First-principles data

| Crystal | Case | Functional | Remark | Integral adsorption energy per HCl, starting from the uncovered film (negative for exothermic uptake) [eV] |
|---|---|---|---|---|
| polar o-phase (Pca21) Hf₀.₅Zr₀.₅O₂ (100) film with 6 layers of metal ions and vacuum on both sides | polar c axis, layer-by-layer Hf/Zr ordering, 2 adsorbed HCl per face per 26 Å² surface unit cell | LDA on r²SCAN+rVV10 geometries | not checked against measurements; the bare film is only metastable | -1.755 |